HSE06 run on monoclinic Ga₂O₃, (Al(Ga)–V(O)) defect complex, mean bond lengths 2.00 Å to the 6 O neighbours of the Ga site and 2.01 Å to the 4 Ga neighbours of the O site, net magnetization 0 μB at charge +2 and 1 μB at charge +1, metastable configuration of charge +1 (remark: one charge is never the lowest (negative U); it has rearranged away from the named sites; the pair isn't bound at some charges; the host also self-traps holes; from an extrapolated curve; such barriers missed their lab check, and real ones can be far lower) finished: Marcus barrier for hole capture in charge state +1 = 2.24 eV
r2SCAN+rVV10 run on bare β-Si3N4(10-10), C atom (in C6H17HfN3; bonded to 3 H and N; 4.6 Å above the adsorbate-free surface's top heavy atom; one of 3 alike) of reacted Hf(NMe2)4 (split into C6H17HfN3 (on N and Si), H (on N) and C2H6N (on Si)), coverage 0.76 per nm² (remark: other products may be lower) finished: C-H bond distance = 1.10 Å, C-N bond distance = 1.45 Å
CCSD(T)//ωB97X-D3(BJ) run on gas-phase dissociative electron attachment e⁻ + AsCl2(NHtBu) → AsCl2 + NHtBu⁻ (remark: not checked against measurements) finished: thermodynamic threshold energy at 0 K = 2.07 eV
G0W0@ωB97X-D3(BJ)//ωB97X-D3(BJ) run on gaseous InH3(NMe3), name: trihydrido(trimethylamine)indium (remark: not checked against measurements) finished: ionization energy of occupied level 8, counted from the highest, degenerate levels grouped = 17.4 eV, ionization energy of occupied level 9, counted from the highest, degenerate levels grouped = 20.7 eV, ionization energy of occupied level 10, counted from the highest, degenerate levels grouped = 23.2 eV, ionization energy of occupied level 11, counted from the highest, degenerate levels grouped = 23.9 eV, ionization energy of occupied level 12, counted from the highest, degenerate levels grouped = 29.7 eV
r2SCAN+rVV10 run on hydroxylated α-Al2O3(0001), with 15.3 bridging OH per nm², band of the antisymmetric C-H stretch of CH3 bonded to Si (6 modes per cell) at the reacting site before the step O-SiMe3* + Al2Me6 → O-Al2Me5* + SiMe4 (earlier: SiMe3(NMe2) binds at O-H and loses NMe2 as HNMe2), 1.4 nm² cell (remark: not checked against measurements) finished: IR band intensity per simulation cell (electric field along the surface normal) = 32 km/mol
DD-RSH-CAM run on Si₂CN₄ in No. 41, Bi(C) (remark: this charge state isn't settled) finished: minimum Bi–N interatomic distance in charge state +1 = 2.07 Å, magnitude of the Bi displacement from its lattice site for defect charge +1 = 1.57 Å, minimum Bi–N interatomic distance in charge state 0 = 2.03 Å, magnitude of the Bi displacement from its lattice site for defect charge 0 = 1.14 Å, minimum Bi–N interatomic distance in charge state -1 = 1.98 Å, magnitude of the Bi displacement from its lattice site for defect charge -1 = 1.03 Å
HSE06 ΔSCF on r2SCAN+rVV10 geometries run on clean m-ZrO₂(1̄11), surface O atom (bonded to 2 Zr, and to Ga of the adsorbate; level with the adsorbate-free surface's top heavy atom) beside intact adsorbed GaEt3, coverage = 0.75/nm2 (remark: its lab check passed, but had no case like this) finished: O 1s binding energy (referenced to the vacuum level of the adsorbate-free surface, calibrated to one measured line) = 534.65 eV, O 1s binding energy shift relative to the substrate peak = -0.53 eV
optB88-vdW on rev-vdW-DF2 geometries run on bare W(110), ordered monolayer of the thiol C6HF5S (R-SH → RS* + ½ H2, R = pentafluorophenyl), 4.04 molecules per nm², 2 per cell (remark: this kind of calculation missed its lab check; such changes were mostly too negative; noisy by about 0.05 eV) finished: change in work function after coating (Δφ) = 0.02 eV
optB88-vdW//rev-vdW-DF2 run on the reaction Ta(CH3)2(NH)Cl2* → Ta(CH3)(NH)Cl2* + CH3* on N-terminated ε-TaN(10-11) (remark: the same calculation in rev-vdW-DF2 missed its lab check) finished: ETS − EIS, with the adsorbed reactant as initial state = 0.72 eV
ωB97X-D3(BJ) run on reactant complex of the gas-phase protolysis SiH(N(CH3)2)3 + HCOOH → Si(N(CH3)2)3(OCHO) + H2, 2S+1 = 1 finished: distance between the Si and H atoms whose bond is broken in the reaction = 1.49 Å, Si-H Mayer bond order (bond broken by the reaction) = 0.98, distance between the H and O atoms whose bond is broken in the reaction = 1.01 Å, H-O Mayer bond order (bond broken by the reaction) = 0.86, Si-O internuclear distance for the bond formed in going from reactants to products = 3.57 Å, Mayer bond order for the silicon–oxygen bond established in the course of the reaction = 0.00
r2SCAN+rVV10 with HSE06 band edges run on 3R-InSe, Te(Se), substitutional 3a site bonded to 3 In, mean bond length at the site 2.65 Å, atoms exchanged with the pure elemental phases (remark: not checked against measurements) finished: energy of defect formation with the Fermi level at the gap centre = 0.52 eV, most stable charge state with the Fermi level at midgap = 0.00 e
rev-vdW-DF2 run on bare (0001) surface of hexagonal La₂O₃, band of the rock of CH3 bonded to N (mixed with the N-C stretch of CH3 bonded to N; the highest in wavenumber of 4 such; one mode per cell) at the reacting site after the step SiMe3(NMe2) → SiMe3* + NMe2*, simulation cell of 1.2 nm² (remark: not checked against measurements; the product may have lower forms) finished: IR band intensity per simulation cell (electric field along the surface normal) = 7.7 km/mol